DFT results

With r2SCAN+rVV10, we obtain for the (110) surface of HgCdTe2 [Pmn21] (ending in HgCdTe2 over HgCdTe2) an outward shift δz of outer Te atoms with respect to mid-slab of 0.24 Å, an outward shift δz of outer Hg atoms with respect to mid-slab of -0.70 Å and an outward shift δz of outer Cd atoms with respect to mid-slab of -0.72 Å.

With r2SCAN+rVV10, we obtain for the (1 1 0) orthorhombic Rb2PtAs2 surface [Cmcm, No. 63] (Rb-terminated, with As and Rb beneath) (remark: The ionisation energy lies outside the usual range, so it may be wrong) an outward shift δz of outer Rb atoms with respect to mid-slab of -0.21 Å.